Computed values

| formula | space group | system | method | remark | result |
|---|---|---|---|---|---|
| sublimation Ga2(CH2SiMe3)4(dmae)2(s) → Ga2(CH2SiMe3)4(dmae)2(g) (CH2SiMe3 has SMILES C[Si](C)(C)[CH2-]) | - | C2/c molecular solid, 2 f.u. in each primitive cell, hypothetical packing borrowed from the analogous indium compound | rev-vdW-DF2 | this method missed its lab check on differences between like compounds; this functional's sublimation energies depend on the pseudopotentials | static sublimation energy (no vibrations) 170.5 kJ/mol; sublimation enthalpy at 298 K (estimated as the static energy minus 2RT) 165.5 kJ/mol; energy to separate the crystal into unrelaxed molecules 178.5 kJ/mol; energy change of a free molecule on relaxing from its shape in the crystal -8.0 kJ/mol |
| reaction Rh(cod)(Cp)* → Rh(cyclo[CCHCHCHCH])(cod)* + H* on Rh(211) precovered with 7.9 NH per nm² | - | 1.78 nm² cell, cod: 1,5-cyclooctadiene | harmonic transition-state theory on r²SCAN+rVV10//rev-vdW-DF2 | the same calculation in rev-vdW-DF2 missed its lab check on clean surfaces' barriers; the slab's lower magnetic state isn't used; may be too fast, as any rise to the separated fragments isn't counted | log10 of the forward rate constant in s⁻¹ (200 °C) 4.0; log10 of the forward rate constant in s⁻¹ (300 °C) 5.5; log10 of the forward rate constant in s⁻¹ (400 °C) 6.6; log10 of the reaction probability per collision from the gas (300 °C, if the layer doesn't block it) -1.7 |
| amorphous InGaZnO4 (cooled at 270 K/ps) | - | In atom (neighbours O at 2.09, 2.11, 2.11, 2.14 and 2.21 Å; nearest metal Ga at 3.12 Å; 4.6 Å from the defect) at an O vacancy holding one H (charge 0; as H on metal; the missing O was bonded to 2 In and 1 Ga; nearest metals Ga at 1.9 Å, In at 2.3 Å, Zn at 2.7 Å, In at 2.7 Å and In at 3.6 Å) | r2SCAN | not checked against measurements; a learned potential made the glass; it may ionize in a larger cell; this method's Ga and In couplings were 30 to 70% too small in two measured radicals; the isotropic part lacks core polarization; this form is never the stable one in HSE06 | isotropic ¹¹⁵In hyperfine coupling 124 MHz; principal ¹¹⁵In hyperfine value (smallest in size) 122 MHz; principal ¹¹⁵In hyperfine value (middle in size) 122 MHz; principal ¹¹⁵In hyperfine value (largest in size) 127 MHz |
| α-Al2O3(0001) chlorinated to 5.1 terminal Cl and 5.1 bridging OH per nm² | - | Si atom (in C4H13N2Si; bonded to H and 2 N, and to O of the surface) of the adsorbed product of the step O-H* + SiH(NMe2)3 → O-SiH(NMe2)2* + HNMe2, θ = 0.73 nm⁻² | r²SCAN+rVV10 | the product may have lower forms | bond length Si-H 1.45 Å; shortest bond length Si-N 1.68 Å; longest bond length Si-N 1.85 Å; bond length Si-O (to the surface) 1.68 Å; height above the adsorbate-free surface's top heavy atom -0.5 Å |
| amorphous indium gallium zinc oxide with an atomic ratio of In:Ga:Zn = 3:1:2 | - | O atom (bonded to 2 In and 1 Zn; 3.45 Å from the defect) at an O vacancy (charge +2; the missing O was bonded to 2 In, 1 Ga and 1 Zn; nearest metals In at 2.0 Å, Ga at 2.1 Å, In at 2.6 Å, Zn at 2.8 Å and Zn at 3.2 Å) | r2SCAN | not checked against measurements; a learned potential made the glass; includes a lasting rearrangement of the glass; without the cell's charged background, about 0.2 eV higher per unit of positive charge; with the core hole its sign may differ | initial-state O 1s binding-energy shift (relative to its element's mean in the defect-free film) -0.58 eV; initial-state O 1s binding-energy shift (relative to the same atom without the defect) -0.07 eV |
| wurtzite GaN | P63mc | F on N's site next to S on N's site, net spin 0 μB at charge +3 and 1 μB at charge +2, in a metastable form at charge +3 | HSE06 | one charge is never the lowest (negative U); the pair isn't bound at some charges | mass-weighted displacement ΔQ between the charge states (+3/+2) 4.06 amu^½ Å; largest displacement of an atom between the charge states (+3/+2) 0.62 Å |
| first intermediate in the aqueous cleavage of the Si-O bond of Si(OSiH3)(OH)2-OH (a cluster model of SiO2) by F⁻ with NH4⁺ | - | 3 further explicit waters, etchant at 1 mol/L, its parts already together, associative path; at this point: adduct | ωB97M-V/SMD//B3LYP-D4 | - | Si-O Wiberg bond order (bond to the leaving group) 0.63; intrinsic atomic orbital charge on the central Si 1.90 e; intrinsic atomic orbital charge on the leaving O -0.86 e; Si-F Wiberg bond order (new bond) 0.47 |
| F-terminated bixbyite Y2O3(111) (3.1 F nm⁻²) | - | ligand transfer F* + Al(CH3)3 → CH3* + AlF(CH3)2, which hands CH3 to a top Y atom (originally bonded to 3 O and 3 F), simulation cell with a 1.94 nm² cross-section parallel to the surface | RPBE//r²SCAN+rVV10 | r2SCAN+rVV10 missed its lab check on barriers; a higher saddle may lie on the way; a lower path may exist; the barrier may be largely the molecule's release from another site; the reagent may bind far more strongly at the surface's O; the saddle may be that of another motion | activation barrier (from the adsorbed state) 1.85 eV; overall barrier (largest rise from any state to a later one, desorption included) 1.85 eV |